With r2SCAN+rVV10, we obtain for MoP (0001) on SrMnO3 (111) a shortest distance across of 1.98 Å and an interface dipole of 0.478 eV.
Calculations on Au (111) on BaAgSb (0001) with r2SCAN+rVV10 yield a shortest distance across of 3.18 Å and an interface dipole of 3.85 eV.